Simulation summary

At the PBEsol on HSE06 geometries level, the Sn-Nb pair (SnHf–NbHf) in m-HfO₂ (charge -2, spin 1/2, about C1 symmetry, nucleus: Hf with 7 O at 2.06 to 2.26 Å, 3.42 Å from the atom with the most spin) (remark: hardly checked against measurements for such a metal; the isotropic part lacks core polarization) shows an A_iso(¹⁷⁷Hf) of 10.7 MHz and a ¹⁷⁷Hf anisotropic hyperfine parameter b (A∥ = a + 2b) of 0.30 MHz.
According to r²SCAN ΔSCF on r²SCAN+rVV10 geometries, a surface Ga atom (bonded to 3 N, and to Cl of the adsorbate; 0.1 Å below the adsorbate-free surface's top heavy atom; one of 2 alike) beside reacted Si2Cl6 (split into Cl4Si2 (on Ga and N) and 2 × Cl (on Ga)) on bare GaN(10-10) (coverage 1.01 per nm²) (remark: its lab check passed, but had no case like this; other products may be lower) has a Ga 2p3/2 core-level shift with respect to the substrate line of 1.24 eV, an initial-state part of BE(Ga 2p3/2) − BE(substrate Ga 2p3/2) of 1.20 eV and a final-state term of ΔE_B(Ga 2p3/2) relative to the substrate peak of 0.04 eV.
At the r²SCAN on r²SCAN+rVV10 geometries level, an In atom (in C2H6In; bonded to 2 C, and to O of the surface) of reacted InMe3 (split into C2H7InO (with OH from the slab, with no bond to the surface) and CH3 (on Si)) on Si(111) with a full monolayer of OH in on-top sites (adsorbed at an areal density of 0.87/nm²) (remark: an idealized termination; other products may be lower) shows an initial-state Bader charge of In (no core hole) of 1.33 e.
According to HSE06 hybrid DFT, an Ga3-coordinated S that takes the place of an N dangling-bond atom near the interface of SiO₂ deposited on polar-face Al₀.₂₅Ga₀.₇₅N (in the Al₀.₂₅Ga₀.₇₅N, 1.1 Å away from interface 2 with SiO₂, nitrogen face (0001̄)) (remark: one site in one model; the defect moves or rebonds away from this site; this method missed its lab check) has a +2/0 CTL relative to the Al₀.₂₅Ga₀.₇₅N VBM of 1.22 eV.